First-principles data

## fluorinated monoclinic HfO2(001) surface bearing 7.6 bridging F/nm², after 1.9 O/nm² were each substituted by 2 F, 1.05 nm^2 surface supercell
r2SCAN+rVV10 results
remark: the starting surface has a lower form
mean net atomic charge (Bader) of added F with 2 Hf neighbors: -0.74 e
average F–Hf distance for added F with 2 bonded Hf neighbours: 2.070 Å

## silicon (111), monolayer hydrogen-terminated (one H per top Si atom), after 2.6 H per nm² are replaced by chlorine, 1.15 nm^2 surface supercell
r2SCAN+rVV10 results
mean net atomic charge (Bader) of added Cl with 1 Si neighbors: -0.77 e
average Cl–Si distance for added Cl with 1 bonded Si neighbours: 2.084 Å

## fluorinated ZrO2(-111) (monoclinic, rearranged, with F) + 6.0 adsorbed HF per nm², 1.33 nm^2 surface supercell
r2SCAN+rVV10 results
remark: a rebuilt layer, which a real surface needn't reach
mean net atomic charge (Bader) of added H with 1 O neighbors: 0.66 e
average H–O distance for added H with 1 bonded O neighbours: 0.983 Å